First-principles data

An ultrathin sheet of As4Se3S3 (+4% uniaxial strain along the shortest lattice vector) was studied in DFT-PBE, where its hole effective mass (harmonic mean over directions) equals 0.680 m_e.

Within DFT-PBE, ScInN2 (space group P4/mmm) (+1.5% uniaxial strain along [001], other dimensions held) (remark: doubtful: the gap is so narrow that the bands may be inverted) is found to have a hole effective mass (harmonic mean over directions) of 0.532 m_e.

Within DFT-PBE, BaPbSn2O6 (space group #38) (-1% (001) biaxial strain) is found to have a hole effective mass (harmonic mean over directions) of 1.565 m_e.

Li2SbVO6 (space group #148) was studied in vdW-DF-C09, where its hole effective mass (harmonic mean over directions) equals 1.977 m_e, its modulus of rigidity (Hill average) equals 95.76 GPa, its E_Hill equals 238.0 GPa, its elastic constant C11 equals 276.6 GPa and its elastic constant C12 equals 60.18 GPa.

Within DFT-PBEsol, CdZn4S4Se (space group R3m) is found to have a hole effective mass (harmonic mean over directions) of 0.346 m_e.

Within GFN1-xTB (tight binding), beta-Si3N4 (space group #176) (-1% (10-10) biaxial strain) is found to have a hole effective mass (harmonic mean over directions) of 1.691 m_e, a strain energy of 2.483 meV atom⁻¹ and an average in-plane stress (tensile positive) of -3.546 GPa.

Within DFT-PBEsol, CaPbHf2O6 (space group #38) is found to have a hole effective mass (harmonic mean over directions) of 0.607 m_e and a relative total energy (P4/mmm phase taken as zero) of -54.88 meV atom⁻¹.

Within DFT (r2SCAN), Cu2GaAlO4 (space group #164) (remark: doubtful) is found to have a hole effective mass (harmonic mean over directions) of 6.629 m_e.

Within DFT (r2SCAN), anti-CdCl2-type Cs2O (-2.25% equibiaxial strain in (0001), other strain components zero) is found to have a hole effective mass (harmonic mean over directions) of 2.133 m_e.

Within DFT (LDA), ScPb2SbO6 (space group #225) (remark: doubtful) is found to have a hole effective mass (harmonic mean over directions) of 1.558 m_e.

Li8SiGeO8 (space group #38) (under uniaxial strain of -0.8% in the [010] direction) was studied in GLLB-SC (remark: doubtful), where its hole effective mass (harmonic mean over directions) equals 2.894 m_e.

Within DFT (LDA), SiGe5N8 (space group #6) (-1.5% (001) biaxial strain) (remark: doubtful) is found to have a hole effective mass (harmonic mean over directions) of 6.274 m_e.

Within SCAN, Li2BaTa2O7 (space group #139) (under uniaxial strain of +0.75% in the [110] direction) is found to have a hole effective mass (harmonic mean over directions) of 1.456 m_e.

Ba2CdHgS4 (space group #31) was studied in DFT-PBEsol, where its hole effective mass (harmonic mean over directions) equals 0.692 m_e.

Within PBEsol+D3(BJ), SiO2 (space group #15) (under uniaxial strain of -1.5% in the [010] direction) (remark: doubtful) is found to have a hole effective mass (harmonic mean over directions) of 2.546 m_e.

Within PBE+U+D3(BJ), Cu2InAlO4 (space group #164) (remark: doubtful) is found to have a hole effective mass (harmonic mean over directions) of 2.110 m_e.

Within optB88-vdW, Zr2S3Se (space group #156) is found to have a hole effective mass (harmonic mean over directions) of 0.310 m_e.

Within DFT-PBE, ZnLa2P2Te (space group #187) is found to have a hole effective mass (harmonic mean over directions) of 0.494 m_e, an elastic constant C11 of 63.14 GPa, an elastic constant C12 of 35.27 GPa, an elastic constant C13 of 34.32 GPa and an elastic constant C33 of 82.70 GPa.

Within DFT-PBE, MgZnF4 (space group #65) (remark: doubtful) is found to have a hole effective mass (harmonic mean over directions) of 2.916 m_e.

Pb2F2ClBr (space group #99) (+3% strain along the [100] axis, no transverse cell relaxation) was studied in optB86b-vdW, where its hole effective mass (harmonic mean over directions) equals 1.326 m_e.

Ag2PdBr4 (space group #123) (in the K2PdBr4 lattice) was studied in DFT-PBEsol (remark: doubtful), where its hole effective mass (harmonic mean over directions) equals 1.753 m_e.

Within DFT (LDA), calomel (HgCl) (+1% (100) biaxial strain) (remark: doubtful) is found to have a hole effective mass (harmonic mean over directions) of 0.686 m_e.

Within PW91, Li16Sb2N8O (space group R-3) is found to have a hole effective mass (harmonic mean over directions) of 0.838 m_e.

ScAl3O6 (space group #6) was studied in DFT-PBEsol (remark: doubtful), where its hole effective mass (harmonic mean over directions) equals 2.440 m_e.

Within vdW-DF-cx, Mg2PCl (space group #160) (remark: doubtful: the gap is so narrow that the bands may be inverted) is found to have a hole effective mass (harmonic mean over directions) of 0.350 m_e.

LaSb3O8 (space group #8) (in the LaBi3O8 lattice) was studied in DFT-PBEsol, where its hole effective mass (harmonic mean over directions) equals 1.382 m_e.

Within PBE+D3(BJ), ScB5N6 (space group #189) (remark: doubtful) is found to have a hole effective mass (harmonic mean over directions) of 2.549 m_e.

Within DFT-PBEsol, Ge3Si3N8 (space group R3) (remark: doubtful) is found to have a hole effective mass (harmonic mean over directions) of 1.476 m_e.

Within DFT-PBE, TaNbO5 (space group #107) (pressurized to 4 GPa) (remark: doubtful) is found to have a hole effective mass (harmonic mean over directions) of 1.504 m_e.

Sn5ZnO6 (space group Pmm2) (-1% uniaxial strain along [010]) was studied in r2SCAN+D3(BJ) (remark: doubtful: the gap is so narrow that the bands may be inverted), where its hole effective mass (harmonic mean over directions) equals 0.739 m_e.

GaAlPSb (space group Pmm2) was studied in rSCAN, where its hole effective mass (harmonic mean over directions) equals 0.180 m_e.

Within DFT-PBE, YGa2N3 (space group #156) is found to have a hole effective mass (harmonic mean over directions) of 1.334 m_e.